* Ba4HfTi3O12 in I4mm, (110) surface, ending in half a plane of O over Ba2HfTiO2, from the bulk band edges: r2SCAN conduction band minimum below the vacuum level 3.70 eV
* BaCa5Te6 in C2/m, monoclinic, H interstitial defect (H_i): HSE06 (+/−) charge transition level above the VBM 1.14 eV, (+/−) charge transition level below the CBM 1.12 eV